crystal, space group, functional, result
NiAuCu2In8, "I4/mmm, no. 139", DFT (r2SCAN), enthalpy of formation -0.16 eV per atom
BeZnGe2As4, "I-42m, no. 121", PET-MAD-S 1.6 (machine-learned potential), average volume per atom 21.2 Å^3/atom